When hydrolytic cleavage of the indium–nitrogen bond of the InN model compound In(NH2)2(NH3)-NHIn(NH2)2(NH3) by H3O⁺ in aqueous acid (3 more waters included explicitly, 1 mol dm⁻³ etchant, proceeds by hydrolysis) is calculated with PBE0-D3(BJ)/SMD//B3LYP-D4 (remark: this method missed its lab check; the metal has fewer neighbors than in many solids, so may react far more easily than its film; the metal may hold too few waters; ωB97M-V's barriers on metals are below measured ones; forms with a further bridge, which can be much lower, were left out), the ΔG‡(25 °C, largest rise from reactants or any earlier minimum) is 73.8 kJ/mol and the log10 of the per-bond transition state theory rate in s⁻¹ at 25 °C in 1 M etchant is -0.1. We ran r2SCAN+rVV10 on the reaction Si-N + HBr → Si-Br + H-N of one molecule with one Si-N bond in Hf2Si2O5N2 with an amorphous structure (at one 1.78 Å bond picked for a low transition state, with the attacked Si bonded to 2 O and 2 N, and the leaving N to 1 Si and 3 Hf at angles of 98°, 112° and 136° to the bond, in the product) (remark: a learned potential made the glass; other bonds change too) and found that its Bader atomic charge Q of the attacked silicon centre is 3.09 e, its Bader charge on the leaving N atom is -1.62 e, its Bader charge of the bromine from the molecule is -0.67 e and its atoms-in-molecules (AIM) net charge of the transferred hydrogen is 0.37 e. When an O atom (bonded to 3 In and 1 Ga; 2.72 Å from the defect) at an O vacancy holding one H (charge +1; as H on metal; the missing O was bonded to 3 In and 1 Ga; nearest metals Ga at 1.8 Å, In at 2.2 Å, In at 2.3 Å, In at 2.8 Å and Ga at 3.4 Å) in amorphous indium-gallium oxide (3:1 In:Ga) is calculated with LAK on r2SCAN geometries (remark: such values missed their lab check; a learned potential made the glass), the C_Q (e²qQ/h) of ¹⁷O is 2.19 MHz. When 4H-SiC (P63mc) with O on 6.25% of the Si sites (3.0×10²¹ cm⁻³) (periodic array of neutral dopants, site beside 4 C (quasi-cubic), at the undoped r2SCAN lattice, site symmetry m, no spin-orbit coupling) is calculated with LAK on r2SCAN geometries (remark: not checked against measurements; the structure may be peculiar to so small a cell; another form is close in energy, and other methods may prefer it), the calculated E_LUMO − E_HOMO of the doped cell over the sampled k-points is 2.473 eV. When O_i in a-In-Ga-Zn-O (In:Ga:Zn = 4:1:1) (site whose q = 0 relaxed structure is a peroxide, cation distances 2.01 Å (Zn), 2.21 Å (In) and 2.65 Å (In) for one O, 2.20 and 2.26 Å (both In) for the other, n-type limit with E_F at the CBM, ½O2 reservoir) is calculated with HISS (remark: a learned potential made the glass; not checked against measurements, and a related check on crystals missed; a single hole may be bound too weakly; one site in one model; includes a lasting rearrangement of the glass), the formation energy in charge state -1 is -0.31 eV. We ran r2SCAN molecular dynamics on the recoil ejection of AlF from the surface of α-Al2O3(0001) originally bare, then O → 2 F substitution at 0.7 per nm² (E_recoil = 15.34 eV applied to AlF as a whole, directed along the outward surface normal, 2 Al-O and 1 Al-F surface bonds, Al 1.63 Å below the topmost atom, 1.37 nm² cell, 0 K, single trajectory) and found that its maximum magnitude of the restoring force acting on the outgoing AlF is 8.67 eV/Å, its height gain of the AlF at peak restoring force is 1.02 Å, its angle of departure from the surface normal as the recoiling AlF comes clear is 26 deg, its translational kinetic energy of AlF parallel to the surface at the moment of escape is 0.25 eV, its kinetic energy of the AlF group about its centre of mass as it comes free is 0.03 eV and its substrate kinetic energy as AlF escapes from the surface is 1.47 eV. When a Re substitutional on Si in CoSi2 (#225) is calculated with r2SCAN, the q_Bader(Re) is 0.28 e, the local magnetic moment on Re is 0 Bohr magnetons, the relaxation volume is 4.6 Å^3, the nearest Re–Co separation is 2.30 Å and the nearest Re–Si separation is 2.69 Å. We ran r2SCAN + T-matrix on Al in an interstitial position in GaN (q = +1) (remark: not checked against measurements; the defect's scattering is probably a little low; a charged defect's resonance can depend on the cell's size) and found that its lowest resonant phonon-scattering frequency, sharp or broad, from the scattering phase shifts is 1.9 THz. When N2H4* → 2 NH2* on Br-precovered Mo(321) (6.3 Br/nm²) (simulation cell of 1.11 nm² in the surface plane) is calculated with harmonic transition-state theory on RPBE//rev-vdW-DF2 (remark: any barrier to entering the layer is left out), the log10 of the reactive sticking coefficient at 300 °C, neglecting site blocking by the layer is -5.4. When Bi on Se's site in γ-InSe (R3m) (on the 3a site with 3 In neighbours at a mean 2.65 Å, in the growth that favours it most, with chemical potentials relative to the elements of -0.08 eV for Bi and -1.31 eV for Se) is calculated with r2SCAN+rVV10 with HSE06 band edges (remark: not checked against measurements), the formation energy at the VBM for charge state 0 is 1.25 eV, the formation energy at the VBM for charge state -1 is 1.36 eV and the midgap formation energy is 0.78 eV. We ran PBEsol on a single Sn adatom on the Pd(111) surface (remark: the same calculation in r2SCAN+rVV10 missed its lab check on metal adatoms) and found that its adatom adsorption energy, E_ads = E(slab+atom) − E(slab) − E(atom) is -5.320 eV. We ran DD-PBE0 + transition-state theory with r2SCAN prefactors on a-InGaZnO4 with interstitial O (site-averaged value) (remark: a learned potential made the glass; not checked against measurements; it may sooner change its charge at most sites; a lower hop is often missed) and found that its log10(rate/s⁻¹) of O-O bond migration to a new O pair, lowest barrier, q = 0, T = 100 °C is -5.6, its log10(rate/s⁻¹) of O-O bond migration to a new O pair, lowest barrier, q = 0, T = 250 °C is -0.3 and its log10(rate/s⁻¹) of O-O bond migration to a new O pair, lowest barrier, q = 0, T = 400 °C is 2.7.